Formula; Symmetry; Case; Method; Remark; Result
amorphous InGaO_x (In/Ga = 2/1); -; "O atom (bonded to 2 In and 1 Ga; 3.12 Å from the defect) at an O vacancy (charge 0; the missing O was bonded to 3 In and 1 Ga; nearest metals In at 2.0 Å, In at 2.1 Å, In at 2.1 Å, Ga at 2.3 Å and Ga at 4.0 Å)"; DFT-r2SCAN; "not checked against measurements; a learned potential made the glass; it may ionize in a larger cell; with the core hole its sign may differ"; "initial-state O 1s core-level shift (CLS) from the mean O binding energy in the defect-free film -0.19 eV; O 1s BE shift (initial state only, same atom, defective minus pristine) 0.26 eV"
monoclinic zirconium oxide; P2₁/c; Mn_Zr center, charge 0, spin 3/2, about C1 symmetry, nucleus: Zr with 7 O at 2.04 to 2.26 Å, 3.12 Å from the atom with the most spin; PBEsol on HSE06 geometries; "hardly checked against measurements for such a metal; the isotropic part is numerically unsure by about 3 MHz; the isotropic part lacks core polarization"; isotropic component of the ⁹¹Zr hyperfine tensor -6.90 MHz
gaseous Ni(C2Me2)(CO)3; -; name: (2-butyne)tricarbonylnickel; binary-encounter-Bethe (BEB) theory on G0W0 levels//ωB97X-D3(BJ); not checked against measurements; "total electron-impact ionization cross section Q_ion(50 eV) 20.3 Å²; total electron-impact ionization cross section Q_ion(70 eV) 22.5 Å²; total electron-impact ionization cross section Q_ion(100 eV) 23.0 Å²; total electron-impact ionization cross section Q_ion(200 eV) 19.9 Å²; total electron-impact ionization cross section Q_ion(500 eV) 12.7 Å²; total electron-impact ionization cross section Q_ion(1000 eV) 8.00 Å²"
amorphous SiO₂ surface with 4.1 OH groups per nm²; -; loss peak (mostly the O-H stretch of weakly hydrogen-bonded OH bonded to Si) in the infrared difference spectrum (after less before, reacting groups only, field normal to the surface, 20 cm-1 line width) of the step O-H* + (O)2MoCl3* → (O)3MoCl2* + HCl (earlier: MoCl5 binds at O-H and loses Cl as HCl, then the grafted group loses Cl as HCl to another O-H), simulation cell of 1.5 nm²; r2SCAN+rVV10; "such values missed their lab check in r2SCAN+rVV10; one small patch, and a learned potential made the glass; noisy force constants; the product may have lower forms"; ν̃_harm 3775 cm⁻¹
niobium mononitride (NbN); P6̄m2; Tiᵢ center; optB86b-vdW on r2SCAN geometries; not checked against measurements; dissolution energy of Ti, referenced to bulk Ti 9.40 eV
bare θ-TaN(0001), ending in Ta; -; "surface Ta atom (bonded to 3 N, and to 2 C and O of the adsorbate; level with the adsorbate-free surface's top heavy atom; one of 2 alike) beside reacted hexafluoroacetylacetone (enol) (split into C5HF6O2 (on Ta) and H (on Ta)), coverage 1.12 per nm²"; r2SCAN+rVV10; "the surface is metastable, as it has a lower form; other products may be lower"; "shortest Ta–N bond 2.22 Å; longest Ta–N bond length 2.26 Å; shortest Ta–C_ads bond distance 2.13 Å; maximum bond length r_max(Ta–C_ads) 2.46 Å; tantalum–oxygen bond distance to the adsorbate 2.25 Å"
trisilylamine adsorbed on hydroxylated bixbyite In2O3(111), with 3.4 bridging OH per nm²; -; molecular adsorbate, areal density 0.56 nm⁻²; r2SCAN+rVV10; "at best metastable, as a reacted form is lower in r2SCAN+rVV10; a bond of the surface opens"; "shortest interfacial N-In bond, adsorbate N to substrate In 2.36 Å; shortest interfacial H-In bond, adsorbate H to substrate In 1.94 Å; shortest interfacial Si-O bond, adsorbate Si to substrate O 1.72 Å; largest change in silicon-hydrogen bond length on adsorption 0.191 Å; largest change in silicon-nitrogen bond length on adsorption 0.096 Å"
alpha-quartz germanium dioxide; -; Ce on the Ge site; DFT-r2SCAN; -; "nearest-neighbour distance dNN of Ce (neighbour: O), charge +2 1.99 Å; off-center displacement of Ce (charge state +2) 1.42 Å; nearest-neighbour distance dNN of Ce (neighbour: O), charge +1 2.01 Å; off-center displacement of Ce (charge state +1) 1.07 Å; nearest-neighbour distance dNN of Ce (neighbour: O), charge 0 2.10 Å; off-center displacement of Ce (charge state 0) 0.32 Å"
intermediate in the gas-phase ligand-exchange reaction CuI + Al(C₂H₅)₃ → Cu(C₂H₅) + Al(C₂H₅)₂I; -; S = 0, new bonds formed and old bonds not yet broken; PW6B95-D3(BJ)//ωB97X-D3(BJ); not checked against measurements; enthalpy at 298 K with respect to the infinitely separated reactants -145.1 kJ/mol
4H-SiC; P63mc; Sc on Si's site next to a vacancy of C, on the hexagonal site of C and the quasi-cubic site of Si, net spin 0 μB at charge +1 and 1 μB at charge 0; HISS; such barriers missed their lab check, and real ones can be far lower; "Marcus barrier for electron capture in charge state +1 0.78 eV; classical barrier to hole trapping by the defect in charge state 0, from configuration-coordinate curves 0.77 eV; ΔEb for h⁺ capture (Marcus), initial charge state 0 0.77 eV"
Pt_5 cluster on a 1T-PtSe₂ monolayer; -; most favorable adsorption geometry found, cluster unreacted with the surface; rev-vdW-DF2; "the same calculation in r2SCAN+rVV10 missed its lab check; rests on an intact structure that is metastable against reacting with the surface"; "average adatom–adatom binding energy per atom of the cluster, isolated-adatom reference (positive = attractive) 0.93 eV; binding energy of one atom to the rest of the adsorbed cluster, relative to an isolated adatom (positive if bound) 1.43 eV; E_form per atom (vs. bulk metal) 1.76 eV; fragmentation energy into adsorbed clusters of 3 and 2 atoms 2.33 eV"
amorphous SiOCN with 11 at.% H (Si₄₀O₄₀N₁₈C₁₀H₁₄ model); -; reaction Si-N + CH3OH → Si-OCH3 + H-N of one molecule with one Si-N bond, at one 1.74 Å bond picked for a low transition state, with the attacked Si bonded to 1 O and 3 N, and the leaving N to 3 Si at angles of 110° and 115° to the bond, with the molecule beside it, before it reacts; r2SCAN+rVV10; the glass is a bond-switching model; "distance of the departing nitrogen atom from the attacked silicon atom 1.74 Å; distance from the molecule-derived O to the attacked Si site 3.37 Å; distance between the O of the molecule and the transferred H 0.97 Å; separation between the departing nitrogen and the hydrogen being transferred 2.53 Å"
an O vacancy near the interface of SiO2 on the polar faces of 4H-SiC (model 3); -; 3.8 Å into the amorphous SiO2 from interface 1, the Si face, (0001), of 4H-SiC against SiO2, at a site bonded to 2 Si; HISS; "one site in one model; includes a wider rearrangement of the stack; the carrier is trapped on other atoms nearby; its rebonding leaves an atom further out short of a bond; not converged with the cell's size; the same calculation in HSE06 missed its lab check"; effective electron correlation energy, U_eff, of the defect in charge state +1 -0.91 eV
hafnium zirconate (HfZrO₄); Pc; Sc_Hf-V_O, polar o-phase, (001) planes stacked Hf/Zr/Hf/Zr, q = +2, spin state S = 1/2, O site with a first shell of 2 Hf + 1 Zr at d_avg = 2.11 Å, local symmetry ~C1; DFT-HSE06; -; "combined contribution of all hafnium atoms to the net spin magnetisation -0.01 electrons; combined contribution of all oxygen atoms to the net spin magnetisation 1.04 electrons; combined contribution of all scandium atoms to the net spin magnetisation -0.01 electrons; combined contribution of all zirconium atoms to the net spin magnetisation -0.03 electrons"
a single Cu adatom on monolayer WSe2 under 1.5% of biaxial tension; -; -; r2SCAN+rVV10; -; "shortest adatom–Se bond length at the global-minimum site 2.36 Å; height h at the preferred adsorption site, above the top atom of the clean surface 1.29 Å; Bader charge in the most favourable adsorption site 0.23 e; adatom local spin magnetic moment, magnitude, by Hirshfeld analysis at the energetically most favourable site 0.39 Bohr magnetons"
2H-aluminium nitride; -; Pd_Al center, charge -1, spin 1, about Cs symmetry, nucleus: N with 4 Al at 1.90 to 1.91 Å, 3.04 Å from the atom with the most spin; r2SCAN on HSE06 geometries; -; "e²Qq/h (¹⁴N) 0.15 MHz; spin density integrated over the atom's Voronoi cell 0.034 electrons"